| Compound | Functional | Highest optical phonon frequency for q → 0 including the nonanalytic term [cm^-1] | Birefringence Δn at zero frequency |
|---|---|---|---|
| berthierite (FeSb₂S₄) | r2SCAN, with HSE06's ε∞ | 354 | 3.78 |